Simulation summary

As measured, MnSe (Fm-3m) has a density of 5.59 g/cm³. As measured, MnSe (α, Fm-3m) has a cohesive energy of 697.5 kJ/mol (298 K, mass spectrometry). Calculations on NiAs-type manganese selenide with DFT (r2SCAN) yield an energy above hull of 14 meV/atom, a cohesive energy of 3.80 eV/atom and a density of 5.63 g/cm³.